PBEsol + Kubo-Greenwood run on CoSi₂ (cobalt disilicide) (Fm3̄m, no. 225), Si lattice sites left vacant at random, 2.9 per 100 lattice sites, or 4% of the Si sites, atoms at rest, averaged over directions (remark: not checked against measurements) finished: ρ_res = 55.8 μΩ cm, concentration-normalised residual resistivity of the defects = 19 μΩ cm per % of sites
r2SCAN + Kubo-Greenwood on PBEsol geometries run on Al₃Ta (tantalum trialuminide) (I4/mmm, no. 139), Al lattice sites left vacant at random, D022 structure, 6.2 per 100 lattice sites, or 8% of the Al sites, atoms at rest, averaged over directions (remark: not checked against measurements; unreliable and perhaps mostly an artifact, as the method gives even the perfect crystal a sizable resistivity; the host has few or slow carriers, so it may be off severalfold; spin-orbit coupling, which is left out, would probably raise it) finished: ρ_res = 140 μΩ cm, concentration-normalised residual resistivity of the defects = 22 μΩ cm per % of sites
PBEsol + Kubo-Greenwood run on NiSi (Pnma), randomly placed Ni vacancies, 12.0 per 100 lattice sites, or 24% of the Ni sites, atoms at rest, averaged over directions (remark: not checked against measurements; a cell changed shape, which a film might not allow) finished: ρ_res = 94.3 μΩ cm, concentration-normalised residual resistivity of the defects = 7.9 μΩ cm per % of sites
r2SCAN + Kubo-Greenwood on PBEsol geometries run on Al₃Lu (Pm3̄m, no. 221), Al lattice sites left vacant at random, 5.8 per 100 lattice sites, or 8% of the Al sites, atoms at rest, averaged over directions (remark: not checked against measurements) finished: ρ_res = 67.3 μΩ cm, concentration-normalised residual resistivity of the defects = 12 μΩ cm per % of sites
PBEsol + Kubo-Greenwood run on Ir (iridium) (Fm3̄m, no. 225), boron atoms inserted at random interstitial positions, 5.8 per 100 lattice sites, atoms at rest, averaged over directions (remark: not checked against measurements; spin-orbit coupling, which is left out, would probably raise it) finished: ρ_res = 10.6 μΩ cm, concentration-normalised residual resistivity of the defects = 1.8 μΩ cm per % of sites
LDA + Kubo-Greenwood on PBEsol geometries run on Ta (elemental tantalum) (Im3̄m, no. 229), phosphorus atoms randomly occupying tantalum lattice sites, 3.0 per 100 lattice sites, atoms at rest, averaged over directions (remark: not checked against measurements) finished: ρ_res = 19.8 μΩ cm, concentration-normalised residual resistivity of the defects = 6.6 μΩ cm per % of sites
PBEsol + Kubo-Greenwood run on NiSi₂ (nickel disilicide) (Fm3̄m, no. 225), Si lattice sites left vacant at random, 2.9 per 100 lattice sites, or 4% of the Si sites, atoms at rest, averaged over directions (remark: not checked against measurements) finished: ρ_res = 34.7 μΩ cm, concentration-normalised residual resistivity of the defects = 12 μΩ cm per % of sites
PBEsol + Kubo-Greenwood run on TiN (Fm-3m), randomly placed O atoms on N sites, 5.8 per 100 lattice sites, or 12% of the N sites, atoms at rest, averaged over directions (remark: not checked against measurements) finished: ρ_res = 23.0 μΩ cm, concentration-normalised residual resistivity of the defects = 4.0 μΩ cm per % of sites
LDA + Kubo-Greenwood on PBEsol geometries run on Al₃Ni (Pnma, no. 62), aluminum atoms randomly occupying nickel lattice sites, 6.2 per 100 lattice sites, or 25% of the Ni sites, atoms at rest, averaged over directions (remark: not checked against measurements; many defects may have changed form on relaxing; a cell changed shape, which a film might not allow) finished: ρ_res = 42.7 μΩ cm, concentration-normalised residual resistivity of the defects = 6.8 μΩ cm per % of sites
PBEsol + Kubo-Greenwood run on ZrN (zirconium(III) nitride) (Fm3̄m, no. 225), N lattice sites left vacant at random, 2.9 per 100 lattice sites, or 6% of the N sites, atoms at rest, averaged over directions (remark: not checked against measurements) finished: ρ_res = 31.9 μΩ cm, concentration-normalised residual resistivity of the defects = 11 μΩ cm per % of sites
PBEsol + Kubo-Greenwood run on Mo₃Al (Pm3̄n, no. 223), Mo lattice sites left vacant at random, 3.1 per 100 lattice sites, or 4% of the Mo sites, atoms at rest, averaged over directions (remark: not checked against measurements) finished: ρ_res = 134 μΩ cm, concentration-normalised residual resistivity of the defects = 43 μΩ cm per % of sites
r2SCAN + Kubo-Greenwood on PBEsol geometries run on TaC (Fm-3m), randomly placed C vacancies, 12.0 per 100 lattice sites, or 24% of the C sites, atoms at rest, averaged over directions (remark: not checked against measurements) finished: ρ_res = 148 μΩ cm, concentration-normalised residual resistivity of the defects = 12 μΩ cm per % of sites